First-principles data

crystal; space group; case; method; remark; result
diffusion of the pair of substitutional Mn and a vacancy on Si sites in bulk tetragonal MoSi2; -; -; RPBE; the same calculation in r2SCAN missed its lab check; migration energy (Em) 0.68 eV
Ti3SiC2 (titanium carbosilicide); P63/mmc, no. 194; Sc diffusing by the vacancy mechanism, on Si's site, paired with a vacancy of Si; optB86b-vdW on r2SCAN geometries; "not checked against measurements; activation energies built on it missed their lab check"; "barrier to migration parallel to the (001) plane 0.90 eV; E_saddle,max (solute hops) − E_min (solute–vacancy pair) 0.85 eV"
ZrSi2 (zirconium disilicide); Cmcm, no. 63; Hf diffusing by the vacancy mechanism, on Zr's site, paired with a vacancy of Zr, axes c < a < b; r²SCAN; "not checked against measurements; activation energies built on it missed their lab check"; "barrier to migration parallel to the (010) plane 5.27 eV; upper bound on the barrier to 3D long-range migration, Em 5.89 eV; E_saddle,max (solute hops) − E_min (solute–vacancy pair) 5.14 eV"
diffusion of the pair of substitutional B and a vacancy on Si sites along the (113) twin boundary in C54 TiSi2; -; with a the shortest axis and c the longest; r²SCAN; not checked against measurements; "activation energy for migration along [1-10] 1.51 eV; in-plane migration barrier perpendicular to [1-10] 1.51 eV; migration barrier along the easiest direction, referenced to bulk 0.54 eV; migration barrier in the easiest direction minus the bulk's, plus the segregation energy -2.39 eV"
NiSi (nickel monosilicide); Pnma, no. 62; V_NiV_Si; PBEsol; "the same calculation in r2SCAN missed its lab check on diffusion in compounds; the path runs obliquely to this direction"; "migration energy along a 1.02 eV; sum of defect formation energy and migration barrier along a, stoichiometric crystal at 300 °C 3.60 eV"
theta-aluminium oxide; -; interstitial Br diffusion, path: the lowest for long-range travel along one line, charge +1; HSE06; not checked against measurements; "barrier height for migration 0.36 eV; volume of migration, defined as +∂Em/∂p 1.8 Å³; dE_m/dε for in-plane biaxial strain, (001) plane (ε > 0 in tension) -182 meV/%; strain derivative of the migration barrier for uniaxial stress along [100] (tensile strain positive) -51 meV/%"
Os; P63/mmc; Ag migration by the vacancy mechanism, on Os's site, paired with a vacancy of Os; r²SCAN; not checked against measurements; "barrier to migration parallel to the (001) plane 3.16 eV; upper bound on the barrier to 3D long-range migration, Em 3.34 eV; E_saddle,max (solute hops) − E_min (solute–vacancy pair) 1.54 eV; Eb(solute–vacancy), with Eb > 0 for attraction 0.56 eV"
diffusion of the pair of substitutional S and a vacancy on Al sites along the Σ3 (112)[1-10] symmetric tilt grain boundary in CsCl-type RuAl; -; -; RPBE; "not checked against measurements; the defect's lowest form includes an antisite, and might come apart; a lower path may exist"; "activation energy for migration along [1-10] 2.29 eV; activation energy for migration along [11-1] 3.23 eV"
Pd2Si; P-62m; Pd migration by the vacancy mechanism, self-diffusion; PBEsol on r2SCAN geometries; "not checked against measurements; activation energies built on it missed their lab check"; 3D migration barrier 1.14 eV
TaB2 (tantalum diboride); P6/mmm, no. 191; Hf diffusing by the vacancy mechanism, on Ta's site, paired with a vacancy of Ta; r²SCAN; "not checked against measurements; the ideal crystal is unstable in this method; activation energies built on it missed their lab check"; "barrier to migration parallel to the (001) plane 6.47 eV; upper bound on the barrier to 3D long-range migration, Em 9.20 eV; E_saddle,max (solute hops) − E_min (solute–vacancy pair) 6.47 eV"
V2AlC (vanadium aluminium carbide); P63/mmc, no. 194; Hf diffusing by the vacancy mechanism, on Al's site, paired with a vacancy of Al; r²SCAN; "not checked against measurements; activation energies built on it missed their lab check"; "barrier to migration parallel to the (001) plane 1.02 eV; E_saddle,max (solute hops) − E_min (solute–vacancy pair) 1.02 eV"
MoP; P-6m2; Sn migration by the interstitial mechanism; r²SCAN; not checked against measurements; "barrier to migration parallel to the (001) plane 3.11 eV; 3D migration barrier 3.26 eV; formation energy of the highest transition state for Sn migration, referenced to bulk Sn 10.74 eV; energy cost of the true interstitial over the most stable form, where it replaces a host atom on its site 2.91 eV; diffusion barrier between interstitial sites, excluding paths that rest on a host atom's site 0.36 eV"